r2SCAN with semicore states gives an O atom (bonded to 3 Ga at 1.90 to 1.92 Å) in amorphous In-Ga-Zn oxide (In:Ga:Zn = 1:4:1) (defect-free, quenched sample 6) (remark: such values missed their lab check; a learned potential made the glass) a ¹⁷O C_Q of 6.01 MHz.

rev-vdW-DF2 gives Al(Me-amd)(C2H5)2 adsorbed on Al-terminated θ-CuAl2(001) (Me-amd: N,N'-dimethylacetamidinate) (remark: this method missed its lab check on binding energies) a free energy of adsorption with harmonic vibrational contributions at 200 °C and 10 Pa of -0.07 eV and a free energy of adsorption with harmonic vibrational contributions at 300 °C and 10 Pa of 0.29 eV.

r2SCAN+rVV10 predicts that the band of the antisymmetric Ti-N stretch of N bonded to Mo and three Ti (mixed with the antisymmetric Ti-N stretch of NH bonded to three Ti; Mo-Cl stretch of Cl bonded to Mo; one mode per cell) at the reacting site after the step N-H* + MoO2Cl2 → N-MoO2Cl* + HCl on (111) surface of TiN with every site of the next N layer taken by NH (in-plane cell area of 0.9 nm²) (remark: an idealized termination; the product may have lower forms; less sure, as it couples to atoms that were held) has a relative weight of the specified vibration in the band of 37 %.

HSE06 on r2SCAN+rVV10 geometries gives tetragonal (P42/nmc) Hf$_{0.5}$Zr$_{0.5}$O$_{2}$:Ba with Ba at a cation-site fraction of 3.12% and compensating V_O at an O-site fraction of 1.56% (on a (111) polar-phase template at -3% epitaxial strain, in its own energetically favored orientation, one Zr$_{16}$Hf$_{15}$BaO$_{63}$ quasirandom configuration) (remark: not checked against measurements; the tetragonal cell is distorted, and is tetragonal only on average) a HOMO energy relative to the polar Pca2_1 film, anion-aligned of -0.08 eV and a conduction band minimum relative to that of the polar Pca21 film (aligned at the anions) of 0.16 eV.

DFT (r2SCAN) predicts that an O atom (bonded to 4 In; 3.30 Å from the defect) at interstitial H (charge -1; as H on metal; nearest metals In at 1.9 Å, In at 1.9 Å, Ga at 2.6 Å, In at 3.2 Å and Ga at 3.3 Å) in a-InGaO (In:Ga = 2:1) (remark: not checked against measurements; a learned potential made the glass; usually not the lowest form at this charge; includes a lasting rearrangement of the glass; without the cell's charged background, about 0.2 eV higher per unit of positive charge; with the core hole its sign may differ) has an initial-state O 1s core-level binding energy shift relative to the O average in the defect-free film of 0.00 eV and an initial-state oxygen 1s core-electron binding energy minus that of the same atom without the defect of 0.04 eV.

DD-PBE0 on HSE06 geometries gives the $\mathrm{Lu_{Hf}}$–$\mathrm{Sn_{Hf}}$ center in monoclinic HfO$_{2}$ (charge 0, spin 1/2, about C1 symmetry, nucleus: Hf with 7 O at 2.00 to 2.32 Å, 2.15 Å from the atom with the most spin) (remark: the isotropic part lacks core polarization) a ¹⁷⁷Hf Fermi contact hyperfine interaction of -23.9 MHz and a dipolar ¹⁷⁷Hf hyperfine coupling constant T (A∥ = a$_{iso}$ + 2T) of 1.12 MHz.

PBE0-D3(BJ)/SMD//B3LYP-D4 gives the aqueous cleavage of the Si-N bond of Si(CH2SiH3)(OH)2-NHSiH3 (a cluster model of SiCN) by HO2⁻ (keeping its O-O bond) (3 further explicit waters, etchant at 1 mol/L, associative path) (remark: this method missed its lab check) a complexation free energy at 25 °C (reactant complex minus separated reactants) of -13.2 kJ/mol, an activation free energy from the separated reactants to the first transition state (Si–O bond formation) at 25 °C of 34.8 kJ/mol, a Gibbs energy change from the separated reactants to the first intermediate (adduct) at 25 °C of 24.7 kJ/mol, a G$_{rel}$ of the 2nd TS (H transfer, 25 °C, reference: reactants at infinite separation) of 47.6 kJ/mol, a ΔG(IM2) relative to isolated reactants (adduct, T = 25 °C) of 33.1 kJ/mol and a ΔG‡ for Si-N cleavage with H transfer via TS3 measured from the separated reactants at 25 °C of 36.2 kJ/mol.

PBE0-D3(BJ)//ωB97X-D3(BJ) predicts that the gas-phase redistribution reaction SiH$_{2}$F$_{2}$ + SiH$_{4}$ → 2 SiH$_{3}$F (remark: not checked against measurements) has an enthalpy barrier at 298 K with respect to the free reactants on the singlet potential energy surface of 155.1 kJ/mol.

DFT (r2SCAN) predicts that Ga_Zn-doped Zn$_{2}$SnO$_{4}$ (P$_{4122}$) at 12.5% site fraction, 3.1×10²¹ Ga/cm³ (neutral impurity under periodic boundary conditions, site surrounded by 6 O, site-symmetry group 2, cell held at the undoped r2SCAN lattice, without spin-orbit coupling) (remark: the same calculation in HSE06 missed its lab check; another form is close in energy, and other methods may prefer it) has an electron optical effective mass of 0.594 m_0 and an unscreened plasma energy ħω_p of 2.68 eV.

rev-vdW-DF2 predicts that an ordered monolayer of the carboxylic acid C7H6O2 (R-COOH → RCOO* + ½ H2, R = phenyl) on bare θ-TaN(0001), ending in Ta (4.48 molecules per nm², 2 per cell) (remark: this kind of calculation missed its lab check; a carboxylate has bent over, and binds through its carbon too; a packing with broken molecules is lower, so the layer may not last) has a molecular layer thickness, taken as the vertical distance from the uncoated surface's top atom to the layer's top atom, H not counted of 6.0 Å.

DFT (r2SCAN) gives a Ga atom (bonded to 4 O; 3.62 Å from the defect) at an O vacancy (charge +2; the missing O was bonded to 3 Ga; nearest metals Ga at 2.0 Å, Ga at 2.1 Å, Ga at 2.7 Å, Ga at 2.9 Å and Ga at 3.3 Å) in amorphous Ga-Zn oxide (Ga:Zn = 5:1) (remark: such values missed their lab check; a learned potential made the glass; includes a lasting rearrangement of the glass) a ⁷¹Ga quadrupolar coupling constant C_Q of 20.5 MHz and an asymmetry η$_{Q}$ of the quadrupole coupling tensor of 0.64.

PBEsol on HSE06 geometries gives a $\mathrm{W_{Hf}}$ center in hafnium zirconium oxide (HfZrO$_{4}$) [Pc] (polar orthorhombic phase, Hf and Zr in alternate (001) planes, charge +1, spin 1/2, about C1 symmetry, nucleus: W with 7 O at 1.93 to 2.21 Å, part of the defect and with the most spin) a spin density integrated over the atom's Voronoi cell of 0.675 electrons.

rev-vdW-DF2//r2SCAN+rVV10 predicts that the reaction O(surface) + F2(g) → 2 F(surface) + 1/2 O2(g) on previously adsorbate-free (110) face of rutile-structure SnO$_{2}$ in which 2 fluorine atoms take the place of each of 4.7 oxygen atoms per nm² (surface area of 1.29 nm² per cell) (remark: not checked against measurements; sensitive to the slab's thickness) has an avg. reaction energy, zero to current coverage of -4.47 eV.

r2SCAN+rVV10 on r2SCAN geometries gives mode I cleavage on (0001) in hexagonal intermetallic AuSn [P6$_{3}$/mmc] (NiAs-type lattice, fracture surfaces ending in Sn and Au respectively, their top layers 1.40 Å apart in the bulk) (remark: not checked against measurements) an unrelaxed work of separation (both surfaces combined) of 2.44 J/m^2 and a rigid-block cohesive strength estimated at the separation of maximum traction in r2SCAN of 13.0 GPa.

harmonic transition-state theory on rev-vdW-DF2 gives Al(CH$_{3}$)$_{3}$F* → Al(CH$_{3}$)$_{3}$* + F* on Pt(111) (remark: this method missed its lab check on barriers; a bond is so stretched that an adsorbate may be little more than its pieces; a lower minimum than the products' lies just after the saddle) a log10 of the reverse rate coefficient in s⁻¹ per surface site at 300 °C, for unit coverages of the reacting species of 12.2.

rev-vdW-DF2 gives the reaction Ir(MeCp)* → Ir(cyclo[C(CH2)CHCHCHCH])* + H* on Ir(100) (remark: this method puts whole depositions too far uphill; an adsorbate's ring lies on the surface, and has nearly left its metal) a reaction energy for separately adsorbed reactants and products of -0.53 eV.

DD-RSH-CAM gives a $\mathrm{Cr_{C}}$ center in orthorhombic Si$_{2}$CN$_{4}$ [Aea2] a d$_{NN}$(Cr–N) at q = +2 of 1.79 Å, a Cr dopant offset from the lattice site at q = +2 of 1.36 Å, a d$_{NN}$(Cr–N) at q = +1 of 1.70 Å, a Cr dopant offset from the lattice site at q = +1 of 1.08 Å, a d$_{NN}$(Cr–N) at q = 0 of 1.65 Å and a Cr dopant offset from the lattice site at q = 0 of 1.03 Å.

r2SCAN with HSE06 band edges predicts that a $\mathrm{Ag_{i}}$ center in cubic La$_{2}$O$_{3}$ (remark: a further charge may be stable; a lower state may be missing; the carriers may be the host's own) has a most positive thermodynamically stable charge state of 3 e and a lowest thermodynamically stable charge state of -1 e.

ωB97X-D3(BJ) predicts that the reactant complex of the gas-phase ligand exchange WH2Cp2 + Al(N(CH3)2)3 → WH(N(CH3)2)Cp2 + AlH(N(CH3)2)2 (singlet spin state) has a d(W–H) for the bond broken by the reaction of 1.69 Å, a W-H MBO (bond broken on reaction) of 0.72, a d(Al–N) for the bond broken by the reaction of 1.83 Å, an Al-N MBO (bond broken on reaction) of 1.03, a W-N bond distance (bond that forms during the reaction) of 3.82 Å and a W-N Mayer bond order (bond formed by the reaction) of 0.00.

PBEsol on rescaled r2SCAN geometries predicts that an isolated [110] nanowire with a diameter of 0.46 nm, made of tetragonal platinum silicide (Pt$_{2}$Si) [I4/mmm] (wire stoichiometry Pt$_{4}$Si$_{2}$, 6 atoms in the 1D unit cell) (remark: partly reconstructed from the ideal cut) has a g(E$_{F}$), electronic density of states per atom at the Fermi level of 0.375 states/(eV atom).

r2SCAN on HSE06 geometries gives the $\mathrm{Mg_{In}}$–$\mathrm{v_{P}}$ center in zincblende InP [F$\bar{4}$3m] (charge +1, spin 1/2, about C3v symmetry, nucleus: P with 4 In at 2.52 to 2.59 Å, 2.52 Å from the atom with the most spin, mean of 6 alike) (remark: this charge is never the stable one) a spin density integrated over the atom's Voronoi cell of 0.019 electrons.

ωB97M-V/SMD//B3LYP-D4 predicts that the second intermediate in the aqueous cleavage of the Si-H bond of SiH3-H by OH⁻ with N(CH3)4⁺ (3 further explicit waters, etchant at 1 mol/L, its parts already together, associative path; at this point: with the bond broken and a new group on the center) has an IAO net charge q(Si) of the central atom of 1.01 e, an IAO atomic charge on the departing H atom of -0.49 e and a new-bond Si–O Wiberg index of 0.79.

PBEsol on r2SCAN geometries predicts that $\mathrm{Sb_{i}}$ diffusion in cubic niobium carbide (NbC) [Fm$\bar{3}$m] (remark: not checked against measurements; the ideal crystal is unstable in this method) has a ΔE (true interstitial − most stable form, on a host atom's site) of 3.39 eV.

r2SCAN with a full core hole gives a random O atom in amorphous InGaZnO_x (In/Ga/Zn molar ratio 2/1/1) (undefected) (remark: such values missed their lab check; a learned potential made the glass) a normalized first moment of the O K-edge absorption spectrum over 528–548 eV (1 eV broadening, calibrated to the measured ZnO peak, 4-site average for O bound to 1 In, 2 Ga and 1 Zn) of 538.62 eV and a normalized first moment of the O K-edge absorption spectrum over 528–548 eV (1 eV broadening, calibrated to the measured ZnO peak, 5-site average for O bound to 1 In, 1 Ga and 1 Zn) of 538.46 eV.

r2SCAN + T-matrix and Boltzmann transport gives a $\mathrm{N_{i}}$ center in corundum (Al$_{2}$O$_{3}$) (+3 charge state, 1 × 10²⁰ defects per cm³, excluding scattering by free carriers, isotropic average) (remark: this method missed its lab check on dopants that give free carriers; the defect's scattering is probably a little low) a lattice thermal conductivity (LTC) at T = 200 K of 46.9 W m-1 K-1, a lattice thermal conductivity (LTC) at T = 400 K of 21.2 W m-1 K-1 and a lattice thermal conductivity (LTC) at T = 600 K of 14.6 W m-1 K-1.

finite-field PBEsol gives those unreacted N-H bonds that were held in place (21 per cell) around the step N-Hf(NH2)(NMe2)2* + NH3 → N-Hf(NH2)2(NMe2)* + HNMe2 (earlier: Hf(NMe2)4 binds at N-H and loses NMe2 as HNMe2, then NH3 replaces the grafted group's NMe2 with NH2, releasing HNMe2) on β-Si$_{3}$N$_{4}$(0001) with surface densities of 6.0 nm⁻² for NH$_{2}$ and 6.0 nm⁻² for NH (in-plane cell area of 1.5 nm²) (remark: not checked against measurements; another conformer than in r2SCAN+rVV10; the product may have lower forms; each bond is taken as a local mode) a total IR int. of their str. modes (after step, out-of-plane E-field) of 165 km/mol.

LAK on r2SCAN geometries gives Te-doped BAs (F-43m, 5.7×10²⁰ cm⁻³, 1.56% of As sites substituted) (non-SOC calculation, ordered array of neutral impurities, host at its undoped r2SCAN lattice constants) (remark: the same calculation in HSE06 missed its lab check) a calculated energy gap change of the dopant-free host with an equal number of excess electrons in a homogeneous neutralizing background of -0.004 eV, a Drude effective mass of the pure host with as many conduction electrons on a homogeneous positive background of 0.335 m_0 and a bare plasma energy of the jellium-doped host at the same electron density of 1.53 eV.

DFT (r2SCAN) gives a $\mathrm{F_{i}}$ center in hexagonal vanadium nitride (VN) [P$\bar{6}$m2] (at 1 bar F$_{2}$, assuming no compound formation) (remark: not checked against measurements) a log₁₀ c$_{eq}$ (dissolved F atoms per host atom, T = 100 °C) of -32.1, a log₁₀ c$_{eq}$ (dissolved F atoms per host atom, T = 400 °C) of -20.2 and a log₁₀ c$_{eq}$ (dissolved F atoms per host atom, T = 800 °C) of -14.6.

transition-state theory with Eckart tunneling on ωB97M-V//ωB97X-D3(BJ) predicts that the gas-phase ligand exchange NbH3Cp2 + SiH2Cl2 → NbH2Cp2Cl + SiH3Cl (remark: not checked against measurements; part of the path wasn't followed, so the barrier may be higher) has a decadic logarithm of the fraction of reactive collisions in the infinite-pressure limit at 100 °C of -18.7, a decadic logarithm of the fraction of reactive collisions in the infinite-pressure limit at 200 °C of -15.9, a decadic logarithm of the fraction of reactive collisions in the infinite-pressure limit at 300 °C of -14.0 and a decadic logarithm of the fraction of reactive collisions in the infinite-pressure limit at 400 °C of -12.7.

PBEsol ΔSCF on r2SCAN geometries predicts that the $\mathrm{In_{Ge}}$–$\mathrm{N_{Ge}}$ center in α-Ge (at the measured lattice, charge 0, atom: Ge with 1 N at 2.06 Å and 3 Ge at 2.48 to 2.52 Å, 2.1 Å from the defect) (remark: such values missed their lab check; one k-point can split like atoms by about 0.3 eV; less sure, as charge may have moved towards the hole) has a ΔE$_{B}$(Ge 2p) relative to the perfect crystal of 0.52 eV.

DFT (r2SCAN) predicts that β-Ga$_{2}$O$_{3}$:Pb (C2/m) with [Pb] = 3.2×10²¹ cm⁻³ (8.33% of the Ga sites) (periodically repeated neutral dopants, site with 6 O neighbors and point symmetry m, r2SCAN lattice constants of the pristine host, no SOC) (remark: not checked against measurements; its carriers are neither clearly free nor bound) has a calculated mean in-gap impurity-band position ⟨E$_{IB}$⟩ − E$_{VBM}$ (majority spin) of 2.32 eV, a calculated lower edge of the spin-up (majority) impurity band in the bandgap relative to E$_{V}$ of 1.63 eV, a calculated E$_{top}$ − E$_{VBM}$ of the majority-spin in-gap impurity band of 2.52 eV, an occupancy of the majority-spin in-gap impurity band of 92 %, a percentage lead character of the dopant-induced in-gap band in the majority spin channel of 38 % and a projection of the spin-up (majority) in-gap impurity band onto the atoms adjacent to Pb of 50 %.

DFT (r2SCAN) predicts that the $\mathrm{In_{Si}}$–$\mathrm{Cr_{i}}$ center in diamond cubic Si (total magnetization (μB): 4 for q = +1, 5 for q = 0) (remark: such barriers missed their lab check, and real ones can be far lower) has a ΔE$_{b}$ for e⁻ capture (Marcus), initial charge state +1 of 1.00 eV and a hole capture barrier from Marcus theory (initial charge state 0) of 0.06 eV.